LaCaNSe (R3m, No. 160), temperature: 300
functional: Boltzmann equation in PET-MAD, on a structure that the potential relaxed and DFT didn't
share of the lattice thermal conductivity that is tunnelling between modes at 300 K by the Boltzmann equation in a learned potential: 3 %
share of the heat-carrying phonons' scattering that is by four-phonon collisions at 300 K by the Boltzmann equation in a learned potential: 10 %
free path beyond which half of the heat is carried at 300 K by the Boltzmann equation in a learned potential: 18.3 nm

Sc2MgS4 (C2/m, No. 12), temperature: 300
functional: Boltzmann equation in PET-MAD, on a structure that the potential relaxed and DFT didn't
share of the lattice thermal conductivity that is tunnelling between modes at 300 K by the Boltzmann equation in a learned potential: 9 %
share of the heat-carrying phonons' scattering that is by four-phonon collisions at 300 K by the Boltzmann equation in a learned potential: 7 %
free path beyond which half of the heat is carried at 300 K by the Boltzmann equation in a learned potential: 15.8 nm